- an isolated pair of neutral Tc and Ba atoms, lowest electronic state found, relative to the separate atoms: scalar-relativistic LDA (remark: not checked against measurements) interaction energy (1.4 Å apart) 40.44 eV, interaction energy (1.5 Å apart) 23.83 eV, interaction energy (1.6 Å apart) 13.13 eV, interaction energy (1.8 Å apart) 2.030 eV, interaction energy (2 Å apart) -1.878 eV, interaction energy (2.2 Å apart) -3.014 eV